Computed values

Within r2SCAN+rVV10, acetic acid adsorbed on bare hexagonal La2O3(0001) (non-dissociative adsorption, θ = 0.83 nm⁻²) (remark: at best metastable, as a reacted form is lower in r2SCAN+rVV10) is found to have a shortest bond from adsorbate C to surface La of 3.01 angstrom, a shortest bond from adsorbate O to surface La of 2.43 angstrom, a shortest bond from adsorbate C to surface O of 1.42 angstrom, a largest C-O bond length change, adsorbed minus free molecule of 0.149 angstrom, a largest change in C-C bond length on adsorption of 0.023 angstrom and a largest C-H bond length change, adsorbed minus free molecule of 0.009 angstrom.